DFT results

A La_Ca center in titanite (TiCaSiO5) (space group C2/c) was studied in r2SCAN with HSE06 band edges (remark: further charges may be stable), where its unpaired electrons (charge +1) equals 0.00 and its unpaired electrons (charge 0) equals 1.
Within r2SCAN with HSE06 band edges, an O_Bi center in BiAlNi2Ti2 (space group I-42d) is found to have a transition level above valence band (+1/0) of 0.43 eV, a transition level below conduction band (+1/0) of 0.23 eV, a transition level above valence band (0/-1) of 0.56 eV, a transition level below conduction band (0/-1) of 0.10 eV, a transition level above valence band (-1/-2) of 0.63 eV and a transition level below conduction band (-1/-2) of 0.03 eV.
A (100) slab of SnIn4Co2Zr4 (space group P2/m) (outermost layer a half-occupied layer of Sn, subsurface In) was studied in r²SCAN, where its tensile surface stress averaged over directions equals 1.8 N/m.
Within r2SCAN with HSE06 band edges, an O_F center in PtF4 (space group Fdd2) (site multiplicity 16, Wyckoff letter b, coordinates 0.12, 0.09, 0.26) is found to have a unpaired electrons (charge +1) of 0.00, a unpaired electrons (charge 0) of 1 and a unpaired electrons (charge -1) of 0.00.